Calculated properties

AM05+U predicts that BeZn3S4 (space group R3m) (remark: doubtful: it includes the strain energy of another functional's geometry) has a ΔE (vs. P-43m phase) of 13.82 meV atom⁻¹.